Calculated properties

PET-OMAD-S (machine-learned potential) gives hexagonal B₃V₃N₈ (P-6) a bulk modulus of 211 GPa.

r2SCAN predicts that trigonal CdHgTe₂ (P3m1) has a bulk modulus of 40 GPa.

non-SCC DFTB (tight binding) predicts that 3C-carborundum has a bulk modulus of 199 GPa. In the lab, it shows a bulk modulus of 224 GPa (β (cubic)).

MACE-MPA-0 (machine-learned potential) predicts that antiperovskite Ca₃SnO (Pm-3m) has a bulk modulus of 61 GPa.

PBE predicts that Ti4TeSe3 (P-6m2) has a bulk modulus of 106 GPa.

LDA gives tetragonal InGaP₂ (P-4m2) (at the lattice parameters of InGaAs₂) a bulk modulus of 45 GPa.

PBEsol gives cubic SnZrO₃ (Pm-3m) a bulk modulus of 171 GPa.

WC predicts that bcc molybdenum has a bulk modulus of 278 GPa. Experiment gives Mo (Im-3m) a bulk modulus of 272.5 GPa (298 K, isothermal).

LDA gives cubic AuIn₂ (Fm-3m) a bulk modulus of 87 GPa.

PET-OMAD-S (machine-learned potential) predicts that trigonal LiPdO₆Cl (P312) has a bulk modulus of 76 GPa.

MACE-MPA-0 (machine-learned potential) gives monoclinic InScAl₄N₆ (Cm) a bulk modulus of 157 GPa.

SevenNet-0 (machine-learned potential) predicts that trigonal TiWN (P3m1) has a bulk modulus of 284 GPa.

PET-OMat-S (machine-learned potential) predicts that orthorhombic RuNi₃Si₈ (Cmmm) has a bulk modulus of 158 GPa.

PBE gives GaB2N2P (P3m1) (on the lattice of AlB2N2P) a bulk modulus of 228 GPa.

PET-OMat-S (machine-learned potential) predicts that tetragonal Hg₃SnS₂Te₂ (P4/mmm) has a bulk modulus of 48 GPa.

MACE-MPA-0 (machine-learned potential) predicts that V4Ni4GeSi3 (Pm) has a bulk modulus of 178 GPa.

SevenNet-0 (machine-learned potential) gives PdAuAg6 (P4/mmm) a bulk modulus of 101 GPa.

PBEsol predicts that rock-salt ZnTe (Fm-3m) has a bulk modulus of 66 GPa. As measured, ZnTe (cubic ZnS type, F-43m) has a bulk modulus of 51 GPa (mean cation polyhedral modulus, equals crystal's by symmetry).

EAM (force field) predicts that PtAu (P4/mmm) (remark: doubtful: it relaxed to a cell whose proportions differ from the given one's by over 8%) has a bulk modulus of 216 GPa.

r2SCAN gives hexagonal close-packed aluminium a bulk modulus of 89 GPa. When Al (Fm-3m) is measured, the bulk modulus is 75.2 GPa (isothermal).

PBEsol gives Ga6PAs5 (P3m1) a bulk modulus of 72 GPa.

SevenNet-0 (machine-learned potential) gives tetragonal MoTaW₂ (P4/mmm) a bulk modulus of 281 GPa.

MACE-MPA-0 (machine-learned potential) predicts that rhombohedral NaBiHf₂O₆ (R3) has a bulk modulus of 120 GPa.

r2SCAN+D3(BJ) predicts that hexagonal NaHgP (P6₃mc) has a bulk modulus of 34 GPa.